Computed values

We ran PBEsol on a neutral K vacancy in monoclinic K$_{2}$Se$_{5}$ (C2/m) (supercell of 28 atoms, under potassium-rich conditions) and found that its formation energy E$_{f}$ is 2.7 eV.
We ran HSE06 on a neutral Sr vacancy in cubic AlZrSr$_{2}$O$_{6}$ (Fm$\bar{3}$m) (30-atom supercell) and found that its near-Fermi-level density of states (DOS, window half-width ≈ 0.4 eV) is 0.444 states/eV per atom.